First-principles data

rev-vdW-DF2//r2SCAN+rVV10 predicts that the reaction [C6H6N]* + Hf(NMe2)4 → NMe2* + [C6H6N]Hf(NMe2)3 (Hf(NMe2)4 = tetrakis(dimethylamido)hafnium) at a full inhibitor layer of aniline (bound by aniline + OH* → C6H6N* + H2O; 4.2 per nm²) on Cu2O(100) with 5.6 bridging OH per nm² (a model of copper's native oxide) (1.43 nm² cell) (remark: not checked against measurements; a surface atom is drawn up, over an unknown barrier; an inhibitor lifts off the surface, over an unknown barrier; from a constrained structure, not a true saddle) has a transition-state level, with the zero of energy at the separated reactants of 3.23 eV and a barrier height measured from the adsorbed state of 3.85 eV.
r2SCAN on r2SCAN+rVV10 geometries gives the reaction Al-O + NH3 → Al-NH2 + H-O of one molecule with one Al-O bond in amorphous HfAl2O5 (mean over 3 typical bonds) (remark: barely checked against measurements; a learned potential made the glass; probably about 0.2 eV too low, to judge by coupled cluster on molecules; the search is unsure in glasses with a metal; at some sites the attacked bond doesn't fully break; at some sites a higher saddle may lie on the way) an energy of the activated complex relative to the free gas and the bare glass of 3.00 eV.
rev-vdW-DF2//r2SCAN+rVV10 gives the reaction Ru(EtCp)2 → C14H17Ru* + H* (by C-H scission, on the surface's metal atoms; Ru(EtCp)2 = bis(ethylcyclopentadienyl)ruthenium) at a full inhibitor layer of 1,3-dimethylimidazol-2-ylidene (bound by IMe → C5H7N2* + ½ H2; 3.4 per nm²) on clean TiN(100) (1.78 nm² cell) (remark: not checked against measurements) a transition-state level, with the zero of energy at the separated reactants of 1.40 eV and an inhibitor-induced shift in transition-state energy (inhibited minus uninhibited surface, each at its best site) of 0.91 eV.
PBE0-D3(BJ) on r2SCAN+rVV10 geometries gives the reaction Si-N + H2O → Si-OH + H-N of one molecule with one Si-N bond in Si-rich hydrogenated amorphous silicon nitride (a-SiN:H, 13 at.% H, Si<sub>52</sub>N<sub>56</sub>H<sub>16</sub> supercell) (at one 1.78 Å bond picked for a low transition state, with the attacked Si bonded to 3 N and 1 Si, and the leaving N to 3 Si at angles of 103° and 113° to the bond) (remark: barely checked against measurements; the glass is a bond-switching model; probably about 0.2 eV too low, to judge by coupled cluster on molecules) an energy of the activated complex relative to the free gas and the bare glass of -0.15 eV and a reaction barrier measured from the molecule's most stable state beside the bond of 0.43 eV.
optB88-vdW//r2SCAN+rVV10 gives the reaction [C4H7O2]* + MoCl5 → Cl* + [C4H7O2]MoCl4* at a full inhibitor layer of butanoic acid (bound by nPrCOOH + OH* → C4H7O2* + H2O; 4.5 per nm²) on OH-terminated amorphous Al<sub>2</sub>O<sub>3</sub> (7.2 OH nm⁻²) (1.11 nm² cell) (remark: not checked against measurements; from a constrained structure, not a true saddle; one patch of a glass that a learned potential made; the constraint may raise the top; the slab has a lower form) a transition-state level, with the zero of energy at the separated reactants of 0.04 eV and a barrier height measured from the adsorbed state of 0.80 eV.
rev-vdW-DF2//r2SCAN+rVV10 gives the reaction [C6H5N]H* + MoOF4 → [C6H5N]MoOF3* + HF at a full inhibitor layer of aniline (bound by aniline → C6H6N* + ½ H2; 2.6 per nm²) on bare Mo(110) (1.54 nm² cell) (remark: not checked against measurements) a transition-state level, with the zero of energy at the separated reactants of 0.46 eV, an adsorbed-product state energy with respect to the isolated reactants of -0.80 eV and a reaction energy between isolated reactants and isolated products of -0.17 eV.
ωB97M-V//r2SCAN+rVV10 gives the reaction O-H* + Ru(EtCp)2 → O-Ru(EtCp)* + EtCpH (Ru(EtCp)2 = bis(ethylcyclopentadienyl)ruthenium) at a full inhibitor layer of trimethoxy(phenyl)silane (bound by SiPh(OMe)3 + H* → SiC8H11O2* + CH4O; 2.1 per nm²), less one molecule per cell, on amorphous SiO2 with 4.1 OH per nm² (1.45 nm² cell) (remark: not checked against measurements; one patch of a glass that a learned potential made; the reference layer relaxed to a lower form; the slab has a lower form) a transition-state level, with the zero of energy at the separated reactants of 1.11 eV, a barrier height measured from the adsorbed state of 2.20 eV, an adsorbed-product state energy with respect to the isolated reactants of 0.44 eV and a reaction energy between isolated reactants and isolated products of 2.05 eV.
optB88-vdW//r2SCAN+rVV10 predicts that the reaction Ru(EtCp)(NC4H4) → C11H12NRu* + H* (by C-H scission; Ru(EtCp)(NC4H4) = (ethylcyclopentadienyl)(pyrrolyl)ruthenium) at a full inhibitor layer of bis(dimethylamino)dimethylsilane (bound by SiMe2(NMe2)2 → SiC6H17N2* + ½ H2; 1.9 per nm²) on Ru(0001) (clean surface) (1.57 nm² cell) (remark: not checked against measurements; an unconfirmed saddle) has a transition-state level, with the zero of energy at the separated reactants of 0.80 eV, a barrier height measured from the adsorbed state of 1.69 eV and an inhibitor-induced shift in transition-state energy (inhibited minus uninhibited surface, each at its best site) of 3.73 eV.
r2SCAN+rVV10 gives the reaction Si-H + H2S → Si-SH + H2 of one molecule with one Si-H bond in hydrogenated amorphous silicon carbonitride (a-SiCN:H, 39 at.% H, Si<sub>36</sub>N<sub>22</sub>C<sub>28</sub>H<sub>54</sub> cell) (mean over 3 typical bonds) (remark: barely checked against measurements; the glass is a bond-switching model; probably about 0.2 eV too low, to judge by coupled cluster on molecules) an energy of the activated complex relative to the free gas and the bare glass of 1.79 eV and a reaction barrier measured from the molecule's most stable state beside the bond of 2.18 eV.
rev-vdW-DF2//r2SCAN+rVV10 gives the reaction [C5H13O2Si]* + HfCp(NMe2)3 → NMe2* + [C5H13O2Si]Hf(C5H5)(NMe2)2* (HfCp(NMe2)3 = (cyclopentadienyl)tris(dimethylamido)hafnium) at a full inhibitor layer of trimethoxy(propyl)silane (bound by Si(nPr)(OMe)3 + H* → SiC5H13O2* + CH4O; 2.5 per nm²) on amorphous HfO2 with 6.7 OH per nm² (1.19 nm² cell) (remark: not checked against measurements; from a constrained structure, not a true saddle; one patch of a glass that a learned potential made) a transition-state level, with the zero of energy at the separated reactants of 2.71 eV and a barrier height measured from the adsorbed state of 3.32 eV.
r2SCAN+rVV10 predicts that the reaction O-H* + Ru(EtCp)2 → O-Ru(EtCp)* + EtCpH (Ru(EtCp)2 = bis(ethylcyclopentadienyl)ruthenium) at a full inhibitor layer of bis(dimethylamino)dimethylsilane (bound by SiMe2(NMe2)2 + H* → SiC4H12N* + C2H7N; 2.3 per nm²) on hydroxylated m-ZrO<sub>2</sub>(-111), bridging OH coverage 4.5 nm⁻² (1.33 nm² cell) (remark: not checked against measurements; from a constrained structure, not a true saddle; the reference layer relaxed to a lower form) has a transition-state level, with the zero of energy at the separated reactants of 6.13 eV, a barrier height measured from the adsorbed state of 6.71 eV and an inhibitor-induced shift in transition-state energy (inhibited minus uninhibited surface, each at its best site) of 5.34 eV.
rev-vdW-DF2//r2SCAN+rVV10 gives the reaction Ru(EtCp)2 → C14H17Ru* + H* (by C-H scission; Ru(EtCp)2 = bis(ethylcyclopentadienyl)ruthenium) at a full inhibitor layer of 2,2,6,6-tetramethyl-3,5-heptanedione (enol) (bound by Hthd → C11H19O2* + ½ H2; 1.3 per nm²), less one molecule per cell, on Cu(111) (clean surface) (1.48 nm² cell) (remark: not checked against measurements; an unconfirmed saddle; the inhibitors move aside, over an unknown barrier) a transition-state level, with the zero of energy at the separated reactants of 0.70 eV, a barrier height measured from the adsorbed state of 1.70 eV and an inhibitor-induced shift in transition-state energy (inhibited minus uninhibited surface, each at its best site) of 0.36 eV.